First-principles data

formula, system, functional, remark, average effective coordination number of Ba, ⟨d_bond⟩ of Ba [angstrom], average Bader charge of Ba [e], d_min(Ba–V_O) [angstrom], change in bond vectors far from the dopant atoms (mean) [angstrom]
a free-standing (101) film of 6 cation layers cut from tetragonal (P42/nmc) ZrO2, "indexed on a 3.6 × 3.6 × 5.2 Å cell, bare, doped with 1 Ba for Zr and 1 O vacancy per 45 Å² cell, dopants in the outermost cation layer", r2SCAN+rVV10, not checked against measurements, 6.8, 2.623, 1.59, 4.13, 0.01